Calculated properties

DD-PBE0 on HSE06 geometries predicts that a substitutional Pt impurity at the Hf site (Pt_{Hf}) in ordered Hf₀.₅Zr₀.₅O₂ (No. 7) (polar orthorhombic phase, Hf and Zr in alternate (001) planes, charge +1, spin 1/2, about C1 symmetry, nucleus: Pt with 6 O at 1.92 to 2.06 Å, part of the defect, 1.92 Å from the atom with the most spin) (remark: transition-metal guests' couplings missed their lab check; the orbital term is left out, and may be large) has an axial ¹⁹⁵Pt hyperfine coupling b (A∥ = a + 2b) of -138 MHz.
r2SCAN on HSE06 geometries predicts that a substitutional Pt impurity at the Ga site (Pt_{Ga}) in wurtzite GaN (No. 186) (charge -1, spin 1, about C3v symmetry, nucleus: Pt with 4 N at 2.09 to 2.18 Å, part of the defect and with the most spin) (remark: transition-metal guests' couplings missed their lab check; the orbital term is left out, and may be large; in a test radical the isotropic part was over 25% off the all-electron value) has an axial ¹⁹⁵Pt hyperfine coupling b (A∥ = a + 2b) of -79.8 MHz.